Computed values

| Crystal | Space group | System | Theory | Remark | Result | observed |
|---|---|---|---|---|---|---|
| FrKGaAgCl6 | F-43m | on the lattice of FrKScAgCl6 | TM | - | strong-absorption onset (α = 10 μm⁻¹) 3.208 eV; reflectance (589 nm) 13.08 %; refractive index n (λ = 589 nm) 2.129; extinction coefficient k at 589 nm 0.080; refractive index n (λ = 193 nm) 2.100; extinction coefficient k at 193 nm 0.561 | - |
| rhombohedral BaNiSe2O8 | R-3 | - | HSE06 | doubtful: the result may have an error that comes from the set-up or the analysis | strong-absorption onset (α = 10 μm⁻¹) 7.012 eV; reflectance (589 nm) 7.655 %; refractive index n (λ = 589 nm) 1.765; refractive index n (λ = 193 nm) 2.063; extinction coefficient k at 193 nm 0.015 | - |
| C2H3AuClN | P21/m | - | TASK | - | strong-absorption onset (α = 10 μm⁻¹) 4.745 eV; reflectance (589 nm) 8.883 %; refractive index n (λ = 589 nm) 1.849; extinction coefficient k at 589 nm 0.000; refractive index n (λ = 193 nm) 1.723; extinction coefficient k at 193 nm 0.915 | - |
| rhombohedral ZnAl2SnO6 | R3 | - | HSE06 | - | strong-absorption onset (α = 10 μm⁻¹) 5.869 eV; reflectance (589 nm) 8.362 %; refractive index n (λ = 589 nm) 1.814; extinction coefficient k at 589 nm 0.000; refractive index n (λ = 193 nm) 2.062; extinction coefficient k at 193 nm 0.228 | - |
| 2H delafossite YCuO2 | - | (0001) plane strained biaxially by -1.5% | mBJ | - | strong-absorption onset (α = 10 μm⁻¹) 3.012 eV; reflectance (589 nm) 14.99 %; refractive index n (λ = 589 nm) 2.264; extinction coefficient k at 589 nm 0.000; refractive index n (λ = 193 nm) 1.902; extinction coefficient k at 193 nm 0.261 | - |
| orthorhombic PbBF5 | Pmn21 | cell parameters taken from BaBF5 | PBEsol | - | strong-absorption onset (α = 10 μm⁻¹) 5.447 eV; reflectance (589 nm) 6.719 %; refractive index n (λ = 589 nm) 1.700; extinction coefficient k at 589 nm 0.000; refractive index n (λ = 193 nm) 1.955; extinction coefficient k at 193 nm 0.594 | - |
| MoO3-II | P21/m | - | rev-vdW-DF2 | - | strong-absorption onset (α = 10 μm⁻¹) 2.937 eV; reflectance (589 nm) 23.38 %; refractive index n (λ = 589 nm) 2.872; extinction coefficient k at 589 nm 0.000; refractive index n (λ = 193 nm) 1.827; extinction coefficient k at 193 nm 0.969 | MoO3 (Pnma): refractive index = 2.3 |
| monoclinic Sr3MoO6 | C2/m | - | CAM-B3LYP | - | strong-absorption onset (α = 10 μm⁻¹) 7.253 eV; reflectance (589 nm) 9.112 %; refractive index n (λ = 589 nm) 1.865; extinction coefficient k at 589 nm 0.000; refractive index n (λ = 193 nm) 2.243; extinction coefficient k at 193 nm 0.000 | - |
| trigonal BaNbSbO6 | P312 | - | PBEsol | - | strong-absorption onset (α = 10 μm⁻¹) 3.706 eV; reflectance (589 nm) 13.45 %; refractive index n (λ = 589 nm) 2.158; extinction coefficient k at 589 nm 0.000; refractive index n (λ = 193 nm) 1.882; extinction coefficient k at 193 nm 0.593 | - |
| chalcopyrite zinc tin diphosphide | I-42d | (001) plane strained biaxially by -1% | HSE06 | - | strong-absorption onset (α = 10 μm⁻¹) 2.681 eV; reflectance (589 nm) 29.39 %; refractive index n (λ = 589 nm) 3.364; extinction coefficient k at 589 nm 0.109; refractive index n (λ = 193 nm) 1.975; extinction coefficient k at 193 nm 2.779 | - |
| monoclinic RuO4 (ruthenium tetraoxide) | C2/c | +1.5% [100] uniaxial strain | HSE06+D3(BJ) | - | strong-absorption onset (α = 10 μm⁻¹) 3.685 eV; reflectance (589 nm) 18.04 %; refractive index n (λ = 589 nm) 2.477; extinction coefficient k at 589 nm 0.000; refractive index n (λ = 193 nm) 2.824; extinction coefficient k at 193 nm 1.340 | - |
| tetragonal CBrN | I4mm | P = 2 GPa | rMGGAC | - | strong-absorption onset (α = 10 μm⁻¹) 6.589 eV; reflectance (589 nm) 7.008 %; refractive index n (λ = 589 nm) 1.720; extinction coefficient k at 589 nm 0.000; refractive index n (λ = 193 nm) 2.537; extinction coefficient k at 193 nm 0.045 | - |